Calculated properties

The (1 0 1) surface of titanium diantimonide (I4/mcm) (6.6-Å-thick slab) was studied in r2SCAN (remark: doubtful: it includes the strain energy of another functional's geometry), where its surface formation energy equals 0.94 J m-2.